{"compound": "Ba1 Sn2 Te3", "space_group": "P3̄m1", "system": "-1.2% [0001] uniaxial strain", "method": "DFT (r2SCAN)", "volume [Å³/atom]": 36.1}
{"compound": "ordered AuBSTe₀.₅Se₀.₅", "space_group": "C2", "method": "DFT (r2SCAN)", "volume [Å³/atom]": 19.0}
{"compound": "Au1 Mg2 Pt9", "space_group": "P4/mmm", "method": "r²SCAN+SOC", "volume [Å³/atom]": 15.3}
{"compound": "ordered In₀.₈Al₀.₂P₀.₆Sb₀.₂As₀.₂", "space_group": "Cc", "system": "ordered, space group P1, 100% unlike pairs", "method": "DFT (PBEsol)", "volume [Å³/atom]": 26.5}
{"compound": "Au12 Fe1 In3", "space_group": "P4/mmm", "method": "DFT (PBEsol)", "volume [Å³/atom]": 17.4}
{"compound": "N3 Sc2 Ti1", "space_group": "P3̄m1", "method": "DFT (PBEsol)", "volume [Å³/atom]": 10.4}
{"compound": "Ca3 O14 Sc3 Si2 Ta1", "space_group": "P321", "method": "MACE-MPA-0 (machine-learned potential)", "volume [Å³/atom]": 13.4}
{"compound": "Ag3 Al3 Sc1 Zr2", "space_group": "Amm2", "method": "HISS+SOC", "volume [Å³/atom]": 18.7}